Simulation summary

tetragonal ordered CoGa0.75Al0.25 (P4/mmm), (110) face, film thickness 8.0 Å | DFT (PBEsol) | avg. NN distance r_NN: 2.413 Å | z_max − z_min of the slab's atomic positions: 6.405 Å | shortest interatomic distance: 2.364 Å
RuV, (110)-oriented film, about 13 Å thick, with platinum in place of the outermost ruthenium | DFT (PBEsol) | avg. NN distance r_NN: 2.546 Å | thickness t measured between outermost atomic centres: 11.33 Å | separation between a replacement atom and the closest atom in the rest of the thin film: 2.646 Å